{"formula": "ordered Hg0.25Mg0.75Te", "sg": "Amm2", "case": "-2% [001] uniaxial strain", "xc": "LDA", "ΔE vs. the undeformed cell [meV/atom]": 0.805, "σ (uniaxial, tension positive) [GPa]": -0.375}
{"formula": "MgYAu2Zn2", "sg": "P-3m1", "xc": "vdW-DF-C09", "mean atomic volume [A^3/atom]": 18.2}
{"formula": "Ca2TiPtO6", "sg": "I4/m", "xc": "GW (G₀W₀@PBEsol)", "theoretical E_gap [eV]": 2.54}
{"formula": "Ca2NiPdIn4", "sg": "Amm2", "xc": "PBEsol", "mean atomic volume [A^3/atom]": 21.5}